C, sheet, +1% biaxial strain in its plane
functional: GGA-PBEsol
mean in-plane stress, positive in tension: 4.069 N/m

HfTe₅, 2D form, -1.5% biaxial strain in its plane
functional: r²SCAN
mean in-plane stress, positive in tension: -1.044 N/m